Calculated properties

MgZn7S8 (space group P3m1), neutral antisite magnesium on the zinc sublattice (site 1 of 3), 32-atom cell, from the pure elements | PET-MAD-S 1.6+D3(BJ) (machine-learned potential) | formation energy -1.2 eV
Ga2Ge2O7 (010) (space group P21/c), 14.6 Å film | r2SCAN+D3(BJ)-ATM | electron affinity 5.3 eV
Ni2PtF8, film, in (001) orientation,, about 8 Å thick (on the ordered crystal's own axes) | EV93 (remark: not the ground state) | net magnetic moment 0.4 μB/atom
Sr3ScTa2O9 (space group P-3m1), neutral antisite scandium on the strontium sublattice (site 2 of 2), 30-atom cell, from the pure elements | DFT (PBEsol) | formation energy 2.3 eV
MoNi2Si3 (space group Pmc21), neutral Ni vacancy (next to 3 Mo, 2 Ni and 5 Si), 24-atom cell | OFR2 | density of states within about 0.4 eV of the Fermi level 0.302 states/eV per atom
LaNi2Pt2Ga6 (space group Amm2) | DFT (r2SCAN) | formation energy -0.7 eV/atom
Au2Ag3 (space group I4/mmm), lithium replacing silver (next to 8 Ag and 4 Au), 1 in 15 | DFT (r2SCAN) | lattice constant a 2.881 Å | lattice constant c 20.74 Å | mean distance from the doped site to its 12 nearest neighbours 2.875 Å | change in volume per atom -0.673 %
La2CuO4 (space group Cmce), cadmium replacing lanthanum, 1 in 8 | MACE-MPA-0 (machine-learned potential) | substitution energy 6.4 eV
Sc6CoNiIn4 (space group I4/mmm) | MACE-MPA-0 (machine-learned potential) | bulk modulus 74 GPa
MgZn4S4Te (space group R3m) | r2SCAN+rVV10+SOC | hole mass (harmonic mean over directions) 0.289 m_e
ScAuZnIn (space group F-43m), copper replacing zinc, 1 in 8 | DFT (PBEsol) | substitution energy -0.1 eV
Ti2Bi (space group I4/mmm), lead replacing bismuth, 1 in 10 | DFT (PBEsol) | substitution energy 0.5 eV
Pt6Pd5Ga (001) (space group Immm), 17.5 Å film | DFT (LDA) | density of states within about 0.2 eV of the Fermi level 1.401 states/eV per atom
Ta2MoGe2Si4 (001) (space group C2), 13.2 Å film | DFT (PBEsol) | density of states within about 0.2 eV of the Fermi level 0.606 states/eV per atom
LaSc2Al3, film, in (110) orientation,, about 12 Å thick (on the ordered crystal's own axes), with In for the outermost Al | DFT (PBEsol) | density of states within about 0.2 eV of the Fermi level 0.772 states/eV per atom
Y2ScIn3Se6 (space group C2/m) | DFT (PBEsol) (remark: doubtful: the gap is so narrow that the bands may be inverted) | mean electron effective mass 0.65 m_e
Ti4SnBiN2 (space group P-6m2), neutral nitrogen vacancy defect, 32-atom cell, from the pure elements | DFT (PBEsol) | formation energy 4.5 eV
FeRh4Si2 (space group R-3m), (10-11) surface, 10.4 Å film | DFT (r2SCAN) | surface energy 2.1 J/m2
Hg3Zn5S4Te4 (space group Pm), neutral mercury vacancy defect (next to 4 S), 32-atom cell, from the pure elements | r2SCAN+rVV10+SOC (remark: doubtful: it includes the strain energy of another functional's geometry) | formation energy 1.8 eV
Heusler MnCo2Si (space group Fm-3m), scandium replacing cobalt, 1 in 16 | OFR2 | density of states within about 0.4 eV of the Fermi level 0.305 states/eV per atom | net spin moment of the cell 40 μB | largest spin moment on one atom 3.095 μB
Hf4NiAl (space group P4/mcc), neutral hafnium vacancy defect, 24-atom cell, from the pure elements | mBEEF (remark: doubtful: it includes the strain energy of another functional's geometry) | formation energy 2.6 eV
Ge3Si5 (space group I-42m), arsenic replacing germanium (site 1 of 2), 1 in 24 | DFT (r2SCAN) (remark: doubtful) | substitution energy 0.5 eV
Ca6Pd2Ge (space group P-62m), (10-10) surface, 20.1 Å film | DFT (PBEsol) | work function 2.8 eV
VTeSe4 (space group P-1), two-dimensional crystal, 2 layers | TM | work function 5.0 eV